ZnMnCr$_{2}$O$_{6}$ (R3, #146) by r2SCAN+U → mean vibrational wavenumber of the Zn sublattice 179 cm⁻¹, mean vibrational wavenumber of the Mn sublattice 344 cm⁻¹, mean vibrational wavenumber of the Cr sublattice 319 cm⁻¹, mean vibrational wavenumber of the O sublattice 480 cm⁻¹
SmF3 (Pnma) by r2SCAN meta-GGA → mean vibrational wavenumber of the Sm sublattice 153 cm⁻¹, mean vibrational wavenumber of the F sublattice 293 cm⁻¹
Bi$_{2}$MnF$_{12}$ (P1, #1) by r2SCAN+U → mean vibrational wavenumber of the Bi sublattice 123 cm⁻¹, mean vibrational wavenumber of the Mn sublattice 372 cm⁻¹, mean vibrational wavenumber of the F sublattice 300 cm⁻¹
Co$_{3}$FeO$_{8}$ (Cc, #9) by r2SCAN+U → average phonon frequency ⟨ω⟩ 425 cm⁻¹, T$_{D}$ derived from the average phonon frequency 816 K, widest gap in the phonon density of states 0 cm⁻¹, ZPVE 79.1 meV/atom, gravimetric heat capacity at constant volume (298 K) 0.582 J g⁻¹ K⁻¹